BaCa2MgSi2O8 (P-3), Sb substituting for Si, 1 in 6 by DD-RSH-CAM -> calculated gap between filled and empty levels 3.835 eV, net spin moment of the cell 1 μB, largest spin moment on one atom 0.296 μB
TiPt2S5Se (P3m1) by rev-vdW-DF2 -> calculated gap between filled and empty levels 0.000 eV
C3N (Cmmm), S substituting for N, 6.25% S by HSE06+D3(BJ) (remark: doubtful: the moment doesn't fit the electron count, so bands are partly filled on this k-mesh) -> calculated gap between filled and empty levels 0.000 eV, net spin moment of the cell 0.796 μB, largest spin moment on one atom 0.436 μB
CdSiP₂ (I-42d), point defect Ru(Cd), 1 of 8 replaced by HSE06 hybrid DFT -> calculated gap between filled and empty levels 0.000 eV